Computed values

Ni7Au2 (P-31m) by EAM (force field) → volume 12.3 Å³ per atom
Hf3 Pt1 (Pm3̄n, no. 223) by SOGGA → volume 18.8 Å³ per atom
Al2 C3 W5 (R3̄m, no. 166), -4.5% biaxial strain in the (11-20) plane by DFT (r2SCAN) → volume 12.3 Å³ per atom
Au2 Pd3 Sn3 (R3̄m, no. 166) by hybrid DFT (HSE06) → volume 18.6 Å³ per atom